{"formula": "MgSc2Hf", "sg": "No. 166", "case": "(11-20) face, t_film = 11.1 Å", "xc": "LDA", "work function Φ [eV]": 3.4}
{"formula": "BaPd2GaSb", "sg": "P4/nmm", "case": "(100) surface, 6.9 Å film", "xc": "v2-sregTM", "work function Φ [eV]": 3.5}